DFT results

Ni2Mg4GeO8 (space group I4/mmm, tetragonal) by r2SCAN meta-GGA -> V/N 9.7 Å³/atom
InPd3Si4 (space group P6/mmm, hexagonal) by r2SCAN meta-GGA -> V/N 20.2 Å³/atom
HfMnLaO5 (space group Cc, monoclinic) by r2SCAN+U -> V/N 12.3 Å³/atom
PtY2P2S (space group Pm, monoclinic) by r2SCAN+rVV10 -> V/N 19.6 Å³/atom
Au4Cu2La (space group P63/mcm, hexagonal) by r2SCAN meta-GGA -> V/N 18.4 Å³/atom
Sn2Al2BeN4 (space group P3m1, trigonal) by r2SCAN+rVV10 -> V/N 13.2 Å³/atom
Y2Ge (space group I212121, orthorhombic) by r2SCAN meta-GGA -> V/N 26.2 Å³/atom
VRuO5 (space group P21/c, monoclinic) by r2SCAN+rVV10 -> V/N 10.3 Å³/atom
Mn2V2C3 (space group Cmcm, orthorhombic) by r2SCAN meta-GGA -> V/N 9.5 Å³/atom
HgBe3O4 (space group Pmn21) by r2SCAN+rVV10 -> V/N 9.6 Å³/atom
AlCoO3 (space group C2/m, monoclinic) by r2SCAN+U -> V/N 9.3 Å³/atom
Zn4Ta2N (space group P-6, hexagonal) by DFT (PBEsol) -> V/N 13.6 Å³/atom